DFT results

HSEsol gives a sheet of ZrSnSe4 (space group P2/c) (1 layer) a calculated band gap of 1.14 eV.

DFT (PBEsol) gives SrS$_3$ (space group #113) a calculated band gap of 1.39 eV.

hybrid DFT (HSE06) gives Cs4RbCuSb2 (space group R-3m) a calculated band gap of 1.19 eV.

HSE12 predicts that a (010) film of LuYO4 (about 7 Å thick (on the ordered crystal's own axes), with La for the outermost Lu) has a calculated band gap of 4.40 eV.

hybrid DFT (HSE06) predicts that the (10$\bar{1}$0) PtAu surface (space group #194) (9.7 Å film) has a calculated band gap of 0.00 eV. Measurements on bulk Au0.5Pt0.5 (alloy) find a band gap of 0 eV (metallic, no gap).

optPBE-vdW predicts that a (110) film of Ca2Pd3 (about 9 Å thick, with Ba for the outermost Ca) has a calculated band gap of 0.00 eV.

r2SCAN+SOC gives a two-dimensional structure of TiS$_2$I$_2$ (space group #12) (1 layer) a calculated band gap of 0.95 eV.

hybrid DFT (HSE06) gives the (100) Ta$_2$Nb$_4$CN$_5$ surface (space group #12) (16.9 Å film) a calculated band gap of 0.00 eV.

hybrid DFT (HSE06) gives Ru$_3$CoAl$_4$ (space group #139) a calculated band gap of 0.00 eV.

MS1 predicts that the (110) surface of TaNbW2 (space group Fm-3m) (9.1 Å film) has a calculated band gap of 0.00 eV.

hybrid DFT (HSE06) gives In3Al2P3Sb2 (space group Cm) a calculated band gap of 1.18 eV.

DFT (LDA) predicts that the (11$\bar{2}$0) HfNiP surface (space group #194) (3.7 Å film) has a calculated band gap of 0.00 eV.

hybrid DFT (HSE06) predicts that the (100) ordered Sn$_{0.5}$Ge$_{0.5}$O$_2$ surface (space group #109) (9.8 Å film) has a calculated band gap of 2.53 eV.

hybrid DFT (HSE06) gives a (100)-cut slab of SrMg$_2$Ag$_4$ (about 11 Å thick (on the ordered crystal's own axes), with Au for the outermost Ag) a calculated band gap of 0.00 eV.

HSE12s predicts that TiPtCu2 (space group P21/m) has a calculated band gap of 0.00 eV.

hybrid DFT (HSE06) gives the (10$\bar{1}$0) Cd$_3$S$_2$Se surface (space group #186) (7.3 Å film) a calculated band gap of 2.35 eV.